{"compound": "NaCdP", "space_group": "Pnma, orthorhombic", "method": "r²SCAN", "bulk modulus [GPa]": 51}
{"compound": "K4ZnO3", "space_group": "P-1", "method": "r²SCAN", "bulk modulus [GPa]": 30}
{"compound": "MnFeNi4Rh2", "space_group": "P4/mmm, tetragonal", "method": "r²SCAN", "bulk modulus [GPa]": 202}
{"compound": "Li6Bi7Te14", "space_group": "R-3, rhombohedral", "method": "r²SCAN+rVV10", "bulk modulus [GPa]": 32}